DFT results

## Hf2N6Ti3Zr in #12, -1.6% axial strain in the [100] direction
DFT-PBEsol results
remark: without LO-TO splitting
highest phonon wavenumber at q = 0 (without LO–TO splitting): 563 cm^-1